First-principles data

## CH3Cl(ads) on Ir(111)
rev-vdW-DF2 results
shortest Cl-Ir distance (adsorbate Cl, surface Ir): 2.49 angstrom
longest intra-adsorbate C-H bond length: 1.10 angstrom
C–Cl bond distance in the adsorbate: 1.81 angstrom